First-principles data

With r²SCAN with semicore states, we obtain for an O atom (bonded to 1 Ga and 2 Zn at 1.83 to 1.93 Å) in amorphous Ga-Zn-O with Ga:Zn = 1:1 (defect-free, quenched sample 7) (remark: such values missed their lab check; a learned potential made the glass) a quadrupole coupling C_Q of ¹⁷O of 5.99 MHz.
Calculations on the reaction MoO2Cl2* → MoOCl2* + O* on Si-terminated Mo3Si(110) precovered with 7.4 Cl per nm² (1.35 nm² cell) with harmonic transition-state theory on RPBE//rev-vdW-DF2 (remark: the layer rearranges into a higher form than its reference, and a lower one may exist; may be too fast, as any rise to the separated fragments isn't counted; the reactant is unbound in this method, so this means little) yield a log10 of the forward rate constant in s⁻¹ (200 °C) of 10.3, a log10 of the forward rate constant in s⁻¹ (300 °C) of 10.8 and a log10 of the forward rate constant in s⁻¹ (400 °C) of 11.2.
With r²SCAN + one-dimensional multiphonon theory with HSE06 coupling, we obtain for Mg on the Ge site (Mg$_{Ge}$) in hexagonal GeO$_2$ (net spin 1 μB at charge +1 and 0 μB at charge 0) (remark: it has rearranged away from the named sites; the same atoms are lower as another defect; from an extrapolated curve; such values missed their lab check badly, and real capture can be far faster) a direct multiphonon capture cross-section at 300 K (hole capture at charge 0) of 2.4e-15 cm².
Calculations on the reaction Cu(acac)2* → Cu(CH3C(O)CHC(CH2)O)(acac)* + H* on Al-terminated θ-CuAl2(001) precovered with 16.4 H per nm² (1.83 nm² cell, acac: acetylacetonate) with harmonic transition-state theory on r²SCAN+rVV10//rev-vdW-DF2 (remark: the same calculation in rev-vdW-DF2 missed its lab check on clean surfaces' barriers; the barrier may be too high, as the path starts above the reactants' lowest state; the surface itself rearranges; the layer rearranges into a higher form than its reference, and a lower one may exist; may include a further rebuilding of the surface; may be too fast, as any rise to the separated fragments isn't counted) yield a log10 of the reaction probability per collision from the gas (300 °C, if the layer doesn't block it) of 0.0.
Calculations on wurtzite AlN with Hf on 6.25% of the cation sites and compensating vacancies on 2.08% of the cation sites ((0001) film at +1% biaxial strain, one quasi-random Al44Hf3N48 cell, uniform polarization reversal through the layered hexagonal structure) with LDA (remark: not checked against measurements) yield a switching barrier of 255.2 meV per formula unit, an energy of the reversed state relative to the start, with the dopants left in place of 2.0 meV per formula unit and a spontaneous polarization (half the charge switched along c) of 123.8 μC/cm².
With HISS, we obtain for oxygen vacancy near the interface of germanium (110) with GeO$_2$ (4.4 Å into the amorphous GeO2 from interface 1, at a site bonded to 2 Ge) (remark: one site in one model; shallow levels aren't counted) a stable charge across the gap of Ge of 0.00 e.
Calculations on the Al-N pair (Al$_{Y}$–N$_{O}$) in cubic Y$_2$O$_3$ (Ia-3) (in its lowest form at each charge) with DD-r²SCAN (remark: not checked against measurements) yield a relaxation volume (charge 0) of -10.2 Å³.
With ωB97M-V/C-PCM//B3LYP-D4, we obtain for HO$_2$⁻ cleavage of the Si-O bond in Si(CH$_3$)$_2$(OH)-OSi(OH)$_3$, a cluster model of low-k organosilicate glass, in aqueous solution with the O-O bond of HO$_2$⁻ retained (3 further explicit waters, etchant at 1 mol/L, associative path) (remark: this method missed its lab check; the change with temperature is unreliable) a log10 of the Eyring rate per bond in s⁻¹ (80 °C, 1 mol/L of etchant) of 2.9.
With r²SCAN+rVV10, we obtain for the polar Pca2₁ phase of Hf$_{0.5}$Zr$_{0.5}$O$_2$ with 6.25 cat.% La and Cl on 3.12% of anion sites (stress-free, one quasi-random Hf15Zr15La2O62Cl2 cell, uniform polarization reversal with oxygen crossing the cation planes, through Pbcm) a mean travel of the anions relative to the cations of 0.634 Å and an effective charge of an anion over its travel of -2.02 e.
Calculations on a trilayer slab of one MoS$_2$ layer beneath two WS$_2$ layers with atomic planes in the sequence AbA BaB AbA (sites lettered from the bottom, anions in capitals, strained to a common lattice) with rev-vdW-DF2 (remark: not checked against measurements; this method probably binds layers somewhat too strongly) yield an interlayer binding energy (per interface) of 22.74 meV/Å².
Calculations on the Cl-Ti pair (Cl$_{S}$–Ti$_{Mo}$) in molybdenite (MoS$_2$) (P6$_3$/mmc) (2H polytype, at the measured lattice, charge -1) with r²SCAN yield a Bader charge of S (one atom 4.1 Å from the defect's centre) of -0.64 e.
Calculations on vapor-phase HBr addition to RuOF$_4$ producing Ru(OH)BrF$_4$ with ωB97X-D3(BJ) (remark: spin-contaminated) yield a reaction entropy at 298 K and 1 bar of -115.3 J/(mol K) and a zero-point contribution to the reaction enthalpy of 12.1 kJ/mol.
Calculations on Sr on the Hf site (Sr$_{Hf}$) in hafnium zirconium oxide HfZrO$_4$ (Pc) (polar orthorhombic phase, Hf and Zr in alternate (001) planes, charge -1, spin 1/2, about C1 symmetry, nucleus: Hf with 7 O at 2.03 to 2.26 Å, 2.08 Å from the atom with the most spin) with HSE06 (remark: this charge is never the stable one; the isotropic part lacks core polarization) yield an isotropic ¹⁷⁷Hf hyperfine coupling a of -25.7 MHz and an axial ¹⁷⁷Hf hyperfine coupling b (A∥ = a + 2b) of -0.81 MHz.
With r²SCAN, we obtain for a free-standing (0001) nanofilm (thickness 1.16 nm) of Al-Ir compound Al$_3$Ir (P6$_3$/mmc) (9 atomic layers, both faces Al-terminated and cut 1.32 Å above the next Al/Ir layer, 300 K, current along [11-20]) (remark: not checked against measurements; magnetic here, unlike the bulk, perhaps spuriously) a ballistic conductance per width of 5.83 G₀/nm, a ballistic conductance per cross-sectional area of 0.389 ×10¹⁵ S/m², a ratio to the bulk's ballistic conductance per area of 1.66, a ratio to the bulk's conductivity (at the same constant relaxation time) of 2.06 and a share of the ballistic conductance in the majority spin channel of 67 %.
With HSE06 ΔSCF on r²SCAN geometries, we obtain for an O atom (neighbours Ga at 1.78 Å (which has 4 O), Ga at 1.80 Å (4 O); 3.77 Å from the defect) at an O vacancy (charge 0; the missing O was bonded to 1 In and 2 Ga; nearest metals Ga at 1.4 Å, Ga at 1.5 Å, In at 3.3 Å, In at 3.4 Å and Ga at 3.5 Å) in amorphous In-Ga-Zn oxide (In:Ga:Zn = 1:2:1) (remark: not checked against measurements; a learned potential made the glass; includes a lasting rearrangement of the glass) a core-level O 1s binding-energy shift (relative to its element's mean in the defect-free film) of -0.55 eV.
Calculations on an O atom (bonded to 3 In and 1 Zn at 2.09 to 2.21 Å) in amorphous In-Zn-O with In:Zn = 2:1 (defect-free, quenched sample 5) with r²SCAN with semicore states (remark: such values missed their lab check; a learned potential made the glass) yield a quadrupole coupling C_Q of ¹⁷O of 2.51 MHz.
With HISS, we obtain for interstitial H near the interface of SiO2 on Si0.75Ge0.25(110) strained to Si (9.4 Å into the Si0.75Ge0.25 from interface 2, bonded to 1 Ge + 1 Si at charge +1, bonded to 1 Si at charge -1) (remark: one site in one model; includes a wider rearrangement of the stack; its depth differs with its charge; the same calculation in HSE06 missed its lab check) a transition level above valence band of Si0.75Ge0.25 (+1/-1) of 0.76 eV.
With HSE06, we obtain for an O vacancy with added 2 H near the interface of amorphous HfO2 on amorphous SiO2 (5.5 Å into the amorphous SiO2 from interface 1) (remark: one site in one model) a net spin moment (charge state 0) of 0.00 μB.
Calculations on the Si-vacancy pair (Si$_{Hf}$–V$_{O}$) in m-HfO$_2$ (on the O site with 3 Hf neighbours at a mean 2.08 Å, net spin 0 μB at charge -2 and 1 μB at charge -3, in a metastable form at charge -2) with DD-r²SCAN (remark: it has rearranged away from the named sites; a lower electronic state was found; one charge is never the lowest (negative U); from an extrapolated curve; such values missed their lab check) yield a relaxation energy (charge -3, from the geometry of charge -2) of 1.67 eV and a Huang Rhys factor (charge -3, from the geometry of charge -2) of 46.
With ωB97M-V/C-PCM//B3LYP-D4, we obtain for the aqueous oxidation of the Si-Si bond of Si(SiH3)(OH)2-SiH3 (a cluster model of silicon) by H2O2 (6 further explicit waters, etchant at 1 mol/L, multistep oxidation) (remark: this method missed its lab check; the change with temperature is unreliable) a log10 of the Eyring rate per bond in s⁻¹ (80 °C, 1 mol/L of etchant) of -2.3.
Calculations on the reaction N-H* + SnMe4 → N-SnMe3* + CH4 (first ligand exchange) on β-Si$_3$N$_4$(0001) (NH$_2$: 6.0/nm², NH: 6.0/nm²) (1.50 nm² cell) with r²SCAN+rVV10 yield a zero-point correction to the activation barrier (from the adsorbed state) of -0.12 eV, a zero-point correction to the transition-state energy (relative to the separated reactants) of -0.12 eV, a zero-point correction to the adsorption energy before reaction of 0.00 eV and a zero-point correction to the reaction energy (from the separated reactants to the separated products) of -0.05 eV.
With r²SCAN, we obtain for V_Ga + H near the Al$_2$O$_3$/GaN(0001) interface (0.8 Å into the GaN from interface 1, the Ga face, (0001), of GaN against Al2O3) (remark: one site in one model; shallow levels aren't counted; includes a wider rearrangement of the stack) a stable charge with the Fermi level at the VBM of GaN of 4 e and a stable charge with the Fermi level at the CBM of GaN of -2 e.
With PBEsol ΔSCF on r²SCAN+rVV10 geometries, we obtain for an S atom (bonded to H and C, and to Cu of the surface) of intact adsorbed EtSH on pristine Cu$_2$O(111) (coverage 0.81 per nm²) (remark: its lab check passed, but had no case like this; another termination may be more stable; the surface is metastable, as it has a lower form; less sure, as electrons probably drifted into a level that the hole pulls down) a core-level S 2p3/2 binding energy (from the vacuum level of the adsorbate-free surface, calibrated to one measured line) of 169.35 eV.
Calculations on RhF$_6$(ads) → RhF$_5$(ads) + F(ads) on Rh(111) at an Al precoverage of 11.9 nm⁻² (1.01 nm² cell) with harmonic transition-state theory on rev-vdW-DF2 (remark: this method missed its lab check on clean surfaces' barriers; it may split as it lands; the search may have missed a lower arrangement of the layer; may be too fast, as any rise to the separated fragments isn't counted; further bonds break past the saddle) yield a log10 of the forward rate constant in s⁻¹ (200 °C) of 12.0, a log10 of the forward rate constant in s⁻¹ (300 °C) of 12.1 and a log10 of the forward rate constant in s⁻¹ (400 °C) of 12.1.